Simulation summary

Rb2Se3 (space group Cmc21) was studied in r2SCAN+rVV10, where its Rb 4p orbital occupancy per atom equals 6.0, its VBM-referenced center of mass of the occupied Rb 4p partial DOS equals -10.82 eV, its Se 4p orbital occupancy per atom equals 4.6 and its VBM-referenced center of mass of the occupied Se 4p partial DOS equals -2.21 eV.

Within r²SCAN, Zr₂V₄Co₃C₃ (space group C2/c) is found to have a C 2p orbital occupancy per atom of 3.3 and an occupied C 2p band center relative to the Fermi level of -4.20 eV.

La2Au3Zn4Ga (space group P-4m2) was studied in r²SCAN, where its La 5d orbital occupancy per atom equals 2.4, its occupied La 5d band center relative to the Fermi level equals -2.39 eV, its La 4f orbital occupancy per atom equals 0.2, its occupied La 4f band center relative to the Fermi level equals -1.79 eV, its Au 5d orbital occupancy per atom equals 9.7 and its occupied Au 5d band center relative to the Fermi level equals -4.98 eV.

KHgAlBr4 (space group Imma) was studied in r2SCAN+rVV10, where its K 3p orbital occupancy per atom equals 6.0, its VBM-referenced center of mass of the occupied K 3p partial DOS equals -13.61 eV, its Hg 5d orbital occupancy per atom equals 10, its VBM-referenced center of mass of the occupied Hg 5d partial DOS equals -4.64 eV, its Al 3p orbital occupancy per atom equals 1.5 and its Br 4p orbital occupancy per atom equals 5.5.

Within r2SCAN+U, KHgCrF₆ (space group P3̄1c) is found to have a F 2p orbital occupancy per atom of 5.7 and a VBM-referenced center of mass of the occupied F 2p partial DOS of -3.48 eV.

SrAl₂TeO₆ (space group C2/c) was studied in r²SCAN, where its Al 3p orbital occupancy per atom equals 0.7, its VBM-referenced center of mass of the occupied Al 3p partial DOS equals -3.75 eV, its Te 5s orbital occupancy per atom equals 1.4, its VBM-referenced center of mass of the occupied Te 5s partial DOS equals -8.24 eV, its Te 5p orbital occupancy per atom equals 1.8 and its VBM-referenced center of mass of the occupied Te 5p partial DOS equals -4.81 eV.

CaCuZn (space group C2/m) was studied in r²SCAN, where its Cu 3d orbital occupancy per atom equals 9.8, its occupied Cu 3d band center relative to the Fermi level equals -3.00 eV, its Zn 3d orbital occupancy per atom equals 10 and its occupied Zn 3d band center relative to the Fermi level equals -7.39 eV.

Within r²SCAN, Mg₂Au₃Ga₂ (space group C2/m) is found to have an Au 5d orbital occupancy per atom of 9.7, an occupied Au 5d band center relative to the Fermi level of -5.21 eV, a Ga 4s orbital occupancy per atom of 1.5, an occupied Ga 4s band center relative to the Fermi level of -6.27 eV, a Ga 4p orbital occupancy per atom of 2.6 and an occupied Ga 4p band center relative to the Fermi level of -3.60 eV.

Within r²SCAN, MgAg₂Zn₂ (space group P4/mbm) is found to have an Ag 4d orbital occupancy per atom of 9.9, an occupied Ag 4d band center relative to the Fermi level of -5.53 eV, a Zn 3d orbital occupancy per atom of 10 and an occupied Zn 3d band center relative to the Fermi level of -7.94 eV.

Bi₂OS₂ (space group Ibam) was studied in r2SCAN+rVV10, where its S 3p orbital occupancy per atom equals 4.7 and its VBM-referenced center of mass of the occupied S 3p partial DOS equals -1.86 eV.

TaCoAs (space group Pnma) was studied in r²SCAN, where its Ta 5d orbital occupancy per atom equals 4.3, its occupied Ta 5d band center relative to the Fermi level equals -3.35 eV, its Co 3d orbital occupancy per atom equals 8.0, its occupied Co 3d band center relative to the Fermi level equals -2.30 eV, its As 4s orbital occupancy per atom equals 1.4 and its occupied As 4s band center relative to the Fermi level equals -13.48 eV.

Within r2SCAN+rVV10, FrAcSe₂ (space group R3̄m) is found to have an Ac 6d orbital occupancy per atom of 1.7, an Ac 5f orbital occupancy per atom of 0.4, a VBM-referenced center of mass of the occupied Ac 5f partial DOS of -1.73 eV, a Se 4p orbital occupancy per atom of 4.8 and a VBM-referenced center of mass of the occupied Se 4p partial DOS of -0.82 eV.

Within r²SCAN, V₂RuB₂ (space group P4/mbm) is found to have a V 3d orbital occupancy per atom of 3.9, an occupied V 3d band center relative to the Fermi level of -2.86 eV, a Ru 4d orbital occupancy per atom of 7.1, an occupied Ru 4d band center relative to the Fermi level of -3.95 eV, a B 2p orbital occupancy per atom of 2.6 and an occupied B 2p band center relative to the Fermi level of -4.49 eV.

Within r²SCAN, Y₁₂Cr₅C₁₅ (space group P6̄2m) is found to have an Y 4d orbital occupancy per atom of 1.9, an occupied Y 4d band center relative to the Fermi level of -2.94 eV, a Cr 3d orbital occupancy per atom of 5.1, an occupied Cr 3d band center relative to the Fermi level of -2.16 eV, a C 2p orbital occupancy per atom of 3.2 and an occupied C 2p band center relative to the Fermi level of -3.28 eV.

Within r2SCAN+rVV10, SnSe₂ (space group Ibam) is found to have a Sn 5s orbital occupancy per atom of 1.3, a VBM-referenced center of mass of the occupied Sn 5s partial DOS of -7.60 eV, a Sn 5p orbital occupancy per atom of 2.0, a Se 4p orbital occupancy per atom of 4.5 and a VBM-referenced center of mass of the occupied Se 4p partial DOS of -1.84 eV.

Within r²SCAN, Y₂PdGe₂ (space group C2/m) is found to have an Y 4d orbital occupancy per atom of 2.0, an occupied Y 4d band center relative to the Fermi level of -2.30 eV, a Pd 4d orbital occupancy per atom of 9.2, an occupied Pd 4d band center relative to the Fermi level of -3.54 eV, a Ge 4s orbital occupancy per atom of 1.3 and an occupied Ge 4s band center relative to the Fermi level of -8.90 eV.